Relaxed structures from a DFT study of a Si vacancy near the interface of SiO2 on 4H-SiC(1-100)

They can include metastable forms and reference structures, such as a clean host or a free molecule. Learned potentials proposed many of the starting structures, and made any amorphous part.

A periodic cell (C80H4O69Si111, charge -1, net moment 3 μB), relaxed in r2SCAN:
264
Lattice="12.3112 0 0 0 10.0772 0 -0.1149 0.7693 25.09" pbc="T T T"
Si 7.634 5.164 0.194
Si 4.538 5.271 0.182
C 7.773 7.069 0.214
C 1.501 7.179 0.246
C 4.619 7.186 0.162
H 3.043 10.025 0.186
Si 1.488 5.288 0.325
Si 10.759 5.14 0.359
C 10.753 7.032 0.377
Si 3.037 2.775 1.131
C 9.163 4.537 1.136
C 6.087 4.57 1.058
Si 3.068 7.757 1.144
Si 6.178 7.767 1.069
Si -0.005 2.646 1.175
Si 6.109 2.685 1.151
Si 9.198 2.693 1.241
C -0.002 4.532 1.183
C 3.044 4.67 1.19
Si 9.228 7.755 1.211
Si 12.292 7.756 1.197
C 3.056 9.625 1.21
C 6.187 9.65 1.172
C 9.209 9.65 1.192
C 12.247 9.634 1.206
Si 4.609 0.196 2.034
C 1.539 2.082 2.041
C 4.563 2.095 2.01
Si 1.511 0.188 2.062
Si 7.685 0.184 2.111
Si 10.739 0.182 2.119
C 7.647 2.082 2.081
C 10.754 2.078 2.087
Si 6.123 5.21 2.89
Si 9.193 5.209 2.931
C 3.067 7.131 2.927
C 6.168 7.11 2.862
Si 3.055 5.243 2.96
Si 12.293 5.197 2.964
C -0.013 7.097 2.952
C 9.225 7.105 2.958
Si 1.524 2.699 3.834
Si 4.579 2.699 3.812
Si 7.664 2.7 3.847
C 4.595 4.589 3.812
C 7.657 4.589 3.814
C 10.738 4.587 3.829
Si 1.526 7.741 3.844
Si 4.62 7.744 3.794
Si 7.684 7.731 3.829
C 1.512 9.628 3.837
C 4.616 9.632 3.805
Si 10.755 2.699 3.855
C 1.521 4.59 3.85
Si 10.764 7.73 3.857
C 7.696 9.62 3.867
C 10.755 9.618 3.873
Si 3.065 0.17 4.712
Si 6.143 0.177 4.72
C -0.02 2.078 4.724
C 3.053 2.066 4.707
C 6.123 2.072 4.699
C 9.212 2.078 4.736
Si -0.01 0.182 4.764
Si 9.234 0.179 4.774
Si 1.511 5.217 5.633
Si 4.593 5.213 5.597
Si 7.67 5.223 5.604
Si 10.748 5.226 5.617
C 1.522 7.112 5.619
C 4.62 7.106 5.571
C 7.691 7.115 5.604
C 10.763 7.115 5.624
Si -0.02 2.698 6.506
Si 3.033 2.677 6.489
Si 6.125 2.692 6.474
Si 9.217 2.706 6.514
C 3.053 4.571 6.501
C 6.127 4.58 6.473
C 9.212 4.598 6.502
C 12.274 4.593 6.513
Si -0.014 7.748 6.536
Si 3.078 7.724 6.49
Si 6.15 7.735 6.482
Si 9.233 7.748 6.517
C -0.011 9.63 6.531
C 3.093 9.601 6.465
C 6.161 9.623 6.484
C 9.256 9.636 6.559
C 4.59 2.058 7.332
C 1.493 2.041 7.364
C 7.668 2.076 7.367
C 10.755 2.097 7.416
Si 4.608 10.239 7.353
Si 7.69 10.258 7.392
Si 1.577 10.173 7.467
Si 10.814 10.285 7.47
Si 6.116 5.213 8.243
C 6.163 7.102 8.248
Si 3.036 5.185 8.295
Si 9.22 5.237 8.288
Si 12.261 5.227 8.305
C -0.024 7.124 8.313
C 3.093 7.073 8.255
C 9.243 7.148 8.299
Si 1.446 2.589 9.147
Si 4.565 2.674 9.092
Si 7.646 2.707 9.135
C 7.653 4.597 9.109
Si 4.628 7.715 9.133
Si 1.584 7.859 9.109
C 4.619 9.588 9.102
Si 10.729 2.692 9.213
C 1.455 4.523 9.17
C 4.599 4.569 9.174
C 10.727 4.588 9.236
Si 7.684 7.749 9.164
Si 10.778 7.794 9.223
C 7.69 9.631 9.161
C 10.875 9.735 9.328
C 3.029 2 9.915
Si 2.979 10.125 9.889
C 6.094 2.06 9.965
C 9.165 2.083 10.044
Si 6.115 10.254 9.998
Si 9.211 10.285 10.079
C 12.202 1.901 10.166
C 11.904 0.346 10.316
Si 1.458 5.24 10.905
Si 7.628 5.238 10.855
C 1.498 7.134 10.903
C 4.647 7.108 10.925
Si 4.623 5.215 10.978
Si 10.701 5.26 11.029
C 7.664 7.134 10.951
C 10.689 7.152 11.004
Si 3.011 2.691 11.59
Si 6.04 2.674 11.712
C 3.009 4.587 11.737
Si -0.044 7.81 11.74
C 12.203 9.725 11.706
Si 9.18 2.694 11.811
C 9.1 4.568 11.789
Si 3.076 7.703 11.753
Si 6.145 7.799 11.834
C 3.032 9.569 11.76
C 6.104 9.671 11.77
C 6.185 4.548 11.863
C 12.241 4.65 11.931
Si 9.155 7.82 11.887
C 9.177 9.696 11.858
Si -0.054 2.741 11.95
C 1.585 2.061 12.643
C 4.487 2.09 12.582
C 7.572 2.118 12.643
Si 1.514 10.244 12.586
Si 4.535 10.277 12.622
Si 7.606 10.329 12.684
C 10.692 2.098 12.754
Si 10.717 10.307 12.778
O 8.673 4.945 13.165
O 3.268 6.931 13.215
O -0.06 7.169 13.268
Si 2.966 5.343 13.433
Si 7.126 4.448 13.523
O 6.359 7.489 13.469
O 8.953 7.564 13.525
Si 0.068 5.564 13.591
H 10.611 2.478 13.78
O 7.276 2.837 13.899
O 2.1 2.498 13.955
H 4.566 9.823 14.034
Si 3.741 2.777 14.106
O 1.576 9.677 14.12
O 1.539 5.271 14.187
O 7.574 9.721 14.204
O 3.974 4.406 14.318
Si 7.628 8.091 14.339
O 10.809 9.805 14.343
O 11.368 5.181 14.801
O 6.632 5.124 14.873
O 4.197 2.097 15.478
Si 1.712 9.018 15.586
O 2.754 7.767 15.703
O 7.628 7.818 15.939
Si 11.162 9.425 15.878
O 0.207 8.533 15.977
O 11.006 3.143 16.429
Si 11.313 4.735 16.351
Si 6.077 5.184 16.381
O 5.043 6.435 16.425
O 9.931 8.703 16.611
O 2.26 10.146 16.639
O 11.485 0.654 16.761
Si 3.95 7.551 16.789
Si 4.165 2.865 16.899
O 5.452 3.814 16.975
O 2.921 3.888 17.061
O 0.42 4.97 17.145
O 10.088 5.481 17.081
O 4.584 9.052 17.055
Si 8.482 8.368 17.239
O 7.375 5.304 17.292
Si 11.671 2.068 17.441
O 0.909 2.456 17.706
Si 3.535 10.178 17.654
Si 1.509 3.96 17.823
O 4.118 1.596 17.915
Si 8.768 5.559 18.014
O 7.752 9.657 17.964
O 3.233 7.117 18.186
O 8.656 7.168 18.355
O 11.004 2.163 18.907
O 8.874 4.383 19.149
O 3.107 9.61 19.118
O 1.811 4.359 19.361
Si 3.306 8.044 19.517
Si 8.004 10.218 19.499
O 9.576 9.803 19.621
O 7.877 1.803 19.782
O 4.793 7.838 20.116
Si 8.547 3.267 20.314
O 11.686 8.175 20.353
Si 11.269 2.181 20.507
O 2.076 7.625 20.454
O 7.003 9.331 20.476
Si 10.663 9.393 20.743
Si 1.206 4.355 20.861
O 11.53 0.664 21.025
O 0.194 3.099 20.983
O 9.898 2.812 21.089
O 0.388 5.752 21.055
Si 0.608 7.361 21.069
Si 6.087 8.082 21.054
O 6.904 6.681 21.22
O 7.769 4.195 21.434
O 2.429 4.152 21.94
O 9.675 9.001 21.953
Si 7.784 5.667 22.154
O 9.224 6.451 22.326
O 5.474 8.334 22.521
O 0.627 7.906 22.576
Si 9.373 7.905 23.071
O 2.941 8.969 23.126
Si 2.741 4.508 23.494
Si 4.479 8.924 23.627
O 7.311 5.485 23.709
Si 1.411 8.791 23.659
O 0.773 10.305 23.694
O 4.984 10.486 23.748
O 4.095 5.417 23.755
O 7.661 0.897 23.868
O 10.504 0.868 23.9
O 1.458 5.423 23.909
O 7.997 8.246 23.908
H 10.695 5.497 24.036
O 10.653 8.121 24.047
Si 11.991 1.035 24.582
Si 6.188 1.11 24.571
Si 9.082 1.202 24.618
O 2.86 3.259 24.567
O -0.087 2.655 24.778
O 5.973 2.72 24.757
O 9.091 2.825 24.826

A periodic cell (C80H4O69Si111, charge -4), relaxed in r2SCAN:
264
Lattice="12.3112 0 0 0 10.0772 0 -0.1149 0.7693 25.09" pbc="T T T"
C 4.614 7.199 0.148
Si 7.635 5.169 0.199
Si 4.538 5.284 0.18
C 7.771 7.073 0.2
C 1.498 7.191 0.236
H 3.039 10.035 0.162
Si 1.485 5.299 0.322
Si 10.758 5.149 0.362
C 10.752 7.04 0.373
C 6.083 4.58 1.042
Si 6.105 2.695 1.135
Si 3.035 2.785 1.129
C 9.162 4.544 1.124
Si 3.064 7.771 1.144
Si 6.173 7.778 1.06
C 6.177 9.66 1.138
Si 9.194 2.699 1.228
Si 12.303 2.655 1.165
C -0.002 4.542 1.17
C 3.043 4.683 1.176
Si 9.223 7.764 1.205
Si 12.288 7.767 1.198
C 3.05 9.638 1.185
C 12.241 9.644 1.186
C 9.201 9.658 1.168
Si 4.602 0.208 2.021
C 1.536 2.093 2.02
C 4.561 2.107 1.99
Si 1.508 0.199 2.053
Si 7.669 0.194 2.09
Si 10.731 0.191 2.107
C 7.639 2.091 2.054
C 10.75 2.086 2.062
C 6.156 7.121 2.84
Si 6.117 5.223 2.885
Si 9.188 5.218 2.931
C 3.06 7.143 2.911
C 9.214 7.114 2.94
C 12.292 7.108 2.939
Si 12.289 5.207 2.964
Si 3.05 5.256 2.958
Si 1.517 2.71 3.831
Si 4.576 2.714 3.808
Si 7.659 2.709 3.837
Si 10.748 2.706 3.848
C 1.518 4.602 3.834
C 4.593 4.605 3.794
C 7.648 4.598 3.791
C 10.733 4.596 3.81
Si 7.669 7.743 3.822
Si 1.519 7.756 3.846
Si 4.609 7.761 3.794
C 1.505 9.642 3.808
C 4.608 9.648 3.777
C 7.668 9.63 3.821
C 10.741 9.627 3.841
Si 10.753 7.741 3.857
Si 3.059 0.187 4.702
Si 6.129 0.189 4.715
Si 9.203 0.185 4.74
Si 12.285 0.187 4.749
C 3.052 2.085 4.685
C 6.118 2.085 4.68
C 9.202 2.084 4.701
C 12.287 2.087 4.699
Si 1.506 5.233 5.636
Si 4.588 5.233 5.596
Si 7.665 5.233 5.6
Si 10.742 5.232 5.618
C 1.515 7.126 5.602
C 4.603 7.128 5.558
C 7.668 7.122 5.576
C 10.748 7.121 5.605
C 3.059 9.643 6.436
Si 3.031 2.702 6.49
Si 6.127 2.705 6.475
Si 9.224 2.703 6.51
Si 12.277 2.701 6.513
C 3.058 4.594 6.479
C 6.122 4.595 6.456
C 9.202 4.593 6.469
C 12.271 4.598 6.49
Si -0.029 7.761 6.533
Si 3.06 7.761 6.502
Si 6.135 7.753 6.481
Si 9.209 7.763 6.51
C -0.03 9.635 6.487
C 6.133 9.638 6.469
C 9.206 9.644 6.465
C 1.5 2.082 7.349
C 4.59 2.081 7.319
C 7.665 2.084 7.346
C 10.749 2.091 7.386
Si 1.501 10.251 7.433
Si 4.579 10.256 7.365
Si 7.684 10.261 7.384
Si 10.76 10.256 7.462
Si 6.121 5.233 8.244
C 6.144 7.124 8.238
Si 3.053 5.239 8.285
Si 9.209 5.245 8.269
Si 12.262 5.244 8.303
C -0.039 7.125 8.283
C 3.076 7.106 8.255
C 9.197 7.111 8.254
Si 4.58 2.703 9.09
Si 7.678 2.705 9.135
C 1.513 4.612 9.127
C 7.65 4.595 9.091
Si 4.61 7.753 9.134
Si 7.686 7.773 9.143
C 1.617 9.585 9.064
C 4.609 9.631 9.125
C 10.642 9.598 9.098
C 7.666 9.652 9.149
Si 1.433 2.68 9.161
Si 10.806 2.696 9.221
C 4.611 4.594 9.16
C 10.706 4.627 9.191
Si 1.5 7.815 9.164
Si 10.74 7.825 9.191
C 3.05 2.051 9.9
C 6.109 2.076 9.954
C 9.197 2.087 10.015
Si 2.995 10.215 9.979
Si 6.128 10.265 9.981
Si 9.284 10.269 10.026
C -0.017 2.262 10.097
Si 7.653 5.248 10.836
Si 1.465 5.254 10.904
C 1.502 7.14 10.945
C 4.654 7.121 10.924
C 7.679 7.146 10.932
Si 4.634 5.229 10.974
Si 10.731 5.28 11.008
C 10.714 7.167 10.998
Si 3.007 2.691 11.589
Si 6.059 2.676 11.704
C 3.028 4.589 11.739
Si -0.025 2.727 11.837
Si 9.223 2.686 11.779
C 9.122 4.568 11.76
Si 3.081 7.716 11.767
Si 6.166 7.814 11.809
C 3.059 9.574 11.791
C 6.134 9.684 11.755
C 9.22 9.709 11.846
C -0.046 4.646 11.93
C 6.202 4.557 11.851
Si -0.045 7.834 11.864
Si 9.198 7.844 11.858
C -0.03 9.561 12.222
C 1.596 2.057 12.626
C 4.508 2.094 12.585
C 7.598 2.125 12.623
Si 4.57 10.273 12.627
C 10.731 2.112 12.709
Si 1.526 10.232 12.693
Si 7.655 10.334 12.65
Si 10.787 10.312 12.815
O 8.694 4.952 13.147
O 3.282 6.927 13.234
O 12.184 7.043 13.341
Si 2.974 5.336 13.434
Si 7.154 4.45 13.492
O 6.376 7.492 13.455
O 8.974 7.571 13.511
Si 0.08 5.47 13.582
H 10.674 2.543 13.715
O 2.101 2.581 13.934
O 7.302 2.846 13.89
H 4.661 9.829 14.037
Si 3.738 2.782 14.089
O 1.561 5.249 14.215
O 7.575 9.73 14.186
O 3.998 4.41 14.339
Si 7.652 8.105 14.299
O 1.961 9.897 14.286
O 10.6 10.016 14.496
O 11.392 5.014 14.803
O 6.664 5.127 14.863
O 4.148 2.079 15.484
Si 1.778 9.083 15.63
O 2.767 7.778 15.762
O 7.658 7.816 15.918
O 0.232 8.632 15.858
Si 11.142 9.462 15.887
Si 11.307 4.644 16.347
Si 6.084 5.168 16.348
O 10.994 3.058 16.493
O 5.065 6.432 16.458
O 10.001 8.611 16.665
Si 3.974 7.555 16.809
Si 4.164 2.849 16.888
O 5.447 3.803 16.949
O 2.242 10.082 16.86
O 11.465 0.561 16.97
O 2.925 3.87 17.116
O 10.082 5.412 17.071
O 4.625 9.047 17.112
O 0.395 4.91 17.18
Si 8.519 8.328 17.213
O 7.366 5.258 17.302
Si 11.678 2.018 17.514
Si 3.589 10.17 17.742
O 0.922 2.407 17.752
Si 1.501 3.919 17.843
O 4.167 1.6 17.942
Si 8.767 5.52 17.997
O 7.793 9.623 17.962
O 3.258 7.127 18.22
O 8.655 7.126 18.348
O 11.029 2.213 18.985
O 8.88 4.36 19.162
O 3.257 9.619 19.246
O 1.783 4.325 19.389
Si 8.029 10.197 19.485
Si 3.363 8.027 19.556
O 9.607 9.818 19.628
O 7.89 1.783 19.784
O 4.84 7.744 20.146
Si 8.553 3.248 20.322
O 11.724 8.189 20.338
O 2.111 7.619 20.478
O 7.025 9.314 20.471
Si 11.272 2.19 20.577
Si 10.689 9.392 20.743
Si 1.201 4.357 20.889
O 11.543 0.663 21.064
O 9.882 2.794 21.144
O 0.182 3.114 21.085
O 0.395 5.764 21.064
Si 0.634 7.37 21.071
Si 6.122 8.065 21.069
O 6.95 6.677 21.243
O 7.767 4.178 21.439
O 2.446 4.168 21.942
O 9.691 8.963 21.93
Si 7.811 5.646 22.169
O 9.257 6.421 22.333
O 5.489 8.343 22.522
O 0.629 7.925 22.571
Si 9.389 7.887 23.068
O 2.943 8.978 23.11
Si 2.749 4.526 23.499
Si 4.48 8.934 23.622
O 4.102 5.435 23.743
O 7.326 5.473 23.711
Si 1.415 8.805 23.662
O 0.774 10.319 23.678
O 4.982 10.501 23.712
O 7.657 0.906 23.842
O 10.501 0.878 23.878
O 1.462 5.442 23.896
O 8.005 8.232 23.883
H 10.7 5.512 24.036
O 10.663 8.128 24.039
Si 11.987 1.045 24.574
Si 6.182 1.121 24.552
Si 9.078 1.21 24.605
O 2.863 3.272 24.554
O 5.968 2.732 24.73
O -0.09 2.665 24.757
O 9.086 2.834 24.804

A periodic cell (C80H4O69Si111, charge -3, net moment 1 μB), relaxed in r2SCAN:
264
Lattice="12.3112 0 0 0 10.0772 0 -0.1149 0.7693 25.09" pbc="T T T"
C 4.613 7.199 0.148
Si 7.634 5.17 0.195
Si 4.537 5.285 0.177
C 7.77 7.074 0.199
C 1.497 7.191 0.236
H 3.038 10.035 0.162
Si 1.485 5.3 0.318
Si 10.758 5.15 0.358
C 10.751 7.041 0.372
C 6.082 4.582 1.043
Si 6.104 2.696 1.133
Si 3.034 2.787 1.125
C 9.161 4.546 1.124
Si 3.063 7.772 1.139
Si 6.172 7.779 1.056
C 6.176 9.661 1.139
Si 9.193 2.701 1.226
Si 12.302 2.656 1.161
C -0.002 4.543 1.17
C 3.042 4.683 1.177
Si 9.222 7.765 1.202
Si 12.287 7.768 1.193
C 3.05 9.639 1.185
C 12.241 9.645 1.185
C 9.2 9.659 1.167
Si 1.507 0.2 2.047
Si 4.601 0.209 2.017
C 1.535 2.094 2.021
C 4.56 2.108 1.99
Si 7.669 0.195 2.086
Si 10.73 0.192 2.101
C 7.638 2.092 2.054
C 10.75 2.088 2.063
C 6.155 7.122 2.841
Si 6.116 5.224 2.881
Si 9.187 5.219 2.925
C 3.059 7.145 2.911
C 9.213 7.115 2.941
C 12.292 7.109 2.939
Si 12.289 5.209 2.959
Si 3.05 5.257 2.954
Si 1.517 2.712 3.824
Si 4.576 2.715 3.801
Si 7.657 2.711 3.831
Si 10.747 2.708 3.841
C 1.517 4.603 3.834
C 4.591 4.606 3.795
C 7.648 4.599 3.792
C 10.733 4.597 3.81
Si 7.668 7.744 3.817
Si 1.518 7.757 3.839
Si 4.608 7.761 3.789
C 1.504 9.643 3.808
C 4.606 9.648 3.779
C 7.668 9.631 3.823
C 10.741 9.629 3.841
Si 10.752 7.742 3.85
Si 3.058 0.186 4.697
Si 6.128 0.189 4.71
Si 9.202 0.184 4.734
Si 12.284 0.187 4.742
C 3.052 2.086 4.684
C 6.117 2.086 4.681
C 9.201 2.085 4.701
C 12.286 2.088 4.7
Si 1.506 5.235 5.628
Si 4.589 5.235 5.59
Si 7.662 5.234 5.594
Si 10.74 5.235 5.61
C 1.514 7.128 5.602
C 4.601 7.129 5.56
C 7.668 7.124 5.578
C 10.748 7.123 5.604
C 3.058 9.642 6.437
Si 3.038 2.705 6.477
Si 6.125 2.706 6.468
Si 9.215 2.706 6.497
Si 12.277 2.708 6.499
C 3.057 4.597 6.482
C 6.121 4.596 6.457
C 9.202 4.597 6.471
C 12.27 4.602 6.492
Si -0.03 7.762 6.526
Si 3.058 7.759 6.497
Si 6.135 7.754 6.478
Si 9.209 7.762 6.504
C -0.03 9.639 6.487
C 6.132 9.639 6.469
C 9.205 9.644 6.467
C 1.502 2.083 7.341
C 4.589 2.082 7.32
C 7.664 2.085 7.346
C 10.745 2.094 7.38
Si 1.506 10.249 7.421
Si 4.58 10.256 7.362
Si 7.681 10.261 7.38
Si 10.754 10.256 7.449
Si 6.121 5.235 8.24
C 6.143 7.124 8.238
Si 3.054 5.238 8.283
Si 9.206 5.246 8.265
Si 12.261 5.25 8.294
C -0.039 7.132 8.286
C 3.066 7.11 8.262
C 9.204 7.117 8.259
Si 1.488 2.679 9.125
Si 4.588 2.705 9.086
Si 7.666 2.708 9.13
C 1.498 4.6 9.137
C 7.651 4.598 9.092
Si 4.611 7.751 9.137
Si 7.683 7.77 9.145
C 1.609 9.611 9.073
C 4.61 9.629 9.124
C 7.665 9.649 9.148
C 10.65 9.625 9.105
Si 10.746 2.701 9.183
C 4.609 4.596 9.161
C 10.716 4.619 9.198
Si 1.497 7.825 9.167
Si 10.742 7.835 9.193
C 3.058 2.051 9.907
C 6.108 2.076 9.956
C 9.187 2.087 10.017
Si 3.008 10.213 9.983
Si 6.127 10.263 9.984
Si 9.27 10.267 10.029
C -0.02 2.313 10.099
Si 7.65 5.25 10.839
Si 1.473 5.259 10.91
C 1.502 7.145 10.945
C 4.656 7.121 10.927
C 7.679 7.145 10.933
Si 4.638 5.231 10.976
Si 10.724 5.285 11.012
C 10.714 7.171 10.996
Si 3.018 2.696 11.599
Si 6.061 2.678 11.707
C 3.03 4.592 11.741
Si 9.214 2.688 11.785
C 9.121 4.569 11.765
Si 3.086 7.717 11.77
Si 6.168 7.813 11.816
C 3.062 9.576 11.793
C 6.134 9.684 11.757
C 9.219 9.71 11.847
Si -0.024 2.732 11.915
C -0.046 4.641 11.92
C 6.202 4.557 11.852
Si -0.045 7.838 11.861
Si 9.193 7.844 11.862
C -0.029 9.578 12.203
C 1.605 2.055 12.642
C 4.509 2.095 12.588
C 7.597 2.124 12.626
Si 4.575 10.272 12.634
C 10.723 2.106 12.722
Si 1.534 10.223 12.706
Si 7.652 10.332 12.657
Si 10.781 10.3 12.827
O 8.693 4.952 13.147
O 3.28 6.929 13.235
O 12.184 7.04 13.33
Si 2.98 5.338 13.44
Si 7.152 4.453 13.501
O 6.378 7.491 13.456
O 8.974 7.57 13.51
Si 0.078 5.47 13.591
H 10.649 2.53 13.731
O 2.11 2.575 13.941
O 7.302 2.846 13.889
H 4.661 9.829 14.042
Si 3.749 2.782 14.102
O 1.56 5.244 14.207
O 7.577 9.727 14.188
O 4.002 4.411 14.336
Si 7.653 8.102 14.309
O 1.957 9.88 14.288
O 10.608 9.998 14.492
O 11.388 5.008 14.797
O 6.659 5.127 14.866
O 4.162 2.079 15.489
Si 1.78 9.072 15.642
O 2.771 7.77 15.764
O 7.661 7.813 15.921
O 0.233 8.619 15.855
Si 11.146 9.454 15.895
Si 11.31 4.64 16.35
Si 6.088 5.168 16.36
O 11 3.053 16.485
O 5.067 6.43 16.46
O 9.999 8.61 16.664
Si 3.976 7.55 16.82
Si 4.17 2.846 16.9
O 2.244 10.08 16.859
O 11.478 0.561 16.958
O 5.453 3.8 16.955
O 2.928 3.866 17.11
O 10.086 5.411 17.068
O 4.623 9.044 17.114
O 0.403 4.909 17.166
Si 8.519 8.326 17.223
O 7.376 5.258 17.3
Si 11.682 2.016 17.515
O 0.924 2.408 17.751
Si 1.505 3.919 17.843
Si 3.589 10.164 17.751
O 4.167 1.594 17.947
Si 8.774 5.517 18.003
O 7.791 9.621 17.963
O 3.257 7.121 18.224
O 8.661 7.123 18.352
O 11.026 2.207 18.98
O 8.886 4.357 19.163
O 3.25 9.612 19.249
O 1.786 4.33 19.385
Si 8.029 10.196 19.488
Si 3.36 8.021 19.564
O 9.607 9.812 19.624
O 7.892 1.781 19.784
O 4.839 7.742 20.15
Si 8.556 3.244 20.325
O 11.72 8.183 20.338
O 2.109 7.611 20.483
O 7.025 9.313 20.472
Si 11.274 2.184 20.574
Si 10.688 9.388 20.741
Si 1.201 4.355 20.886
O 11.545 0.658 21.06
O 9.886 2.79 21.144
O 0.186 3.108 21.075
O 0.391 5.758 21.066
Si 0.629 7.364 21.072
Si 6.123 8.063 21.07
O 6.952 6.676 21.243
O 7.771 4.177 21.44
O 2.446 4.165 21.941
O 9.69 8.966 21.931
Si 7.812 5.645 22.167
O 9.257 6.421 22.339
O 5.492 8.342 22.525
O 0.625 7.921 22.573
Si 9.388 7.888 23.066
O 2.942 8.975 23.109
Si 2.748 4.524 23.495
Si 4.48 8.934 23.618
O 4.101 5.433 23.744
O 7.324 5.472 23.711
Si 1.413 8.804 23.657
O 0.775 10.319 23.679
O 4.978 10.501 23.715
O 7.656 0.907 23.843
O 10.501 0.879 23.878
O 1.462 5.439 23.897
O 8.005 8.235 23.886
H 10.7 5.509 24.034
O 10.662 8.13 24.04
Si 6.18 1.122 24.549
Si 11.987 1.046 24.57
Si 9.077 1.211 24.6
O 2.862 3.271 24.555
O 5.966 2.733 24.731
O -0.09 2.666 24.758
O 9.085 2.835 24.804
